B2 AlPd, Mn substitutional on Pd, substitution level 1/16 by HSE06 (remark: doubtful) → ΔE_sub 3.27 eV
TaLaBa2O6 in R-3, Ir substitutional on Ta, substitution level 1/4 by SevenNet-0 (machine-learned potential) → ΔE_sub 7.79 eV
GeSi3C3Sn in C2, N substitutional on C (site 4 of 4), substitution level 1/12 by PBEsol (remark: doubtful: this method may have relaxed the cell to another structure than the given one) → ΔE_sub -0.34 eV
hexagonal Cu3P, As substitutional on P, substitution level 1/6 by HSE06 → ΔE_sub 0.30 eV